Calculated properties

Q: What does PBE+D3(BJ) give for monoclinic ordered BiInSe1.5Te1.5 (space group Cm)?
A: The average distance from the In site to the atoms in its nearest-neighbour shell is 2.804 Å.

Task: estimate the GGA-PBE result for monoclinic ordered ZnGa0.5In1.5O4 (space group Cm).
Answer: average distance from the In site to the atoms in its nearest-neighbour shell 2.195 Å

Q: What does rev-vdW-DF2 give for trigonal InBN2 (space group P3m1) (remark: doubtful: the result may have an error that comes from the set-up or the analysis)?
A: The average distance from the In site to the atoms in its nearest-neighbour shell is 2.250 Å.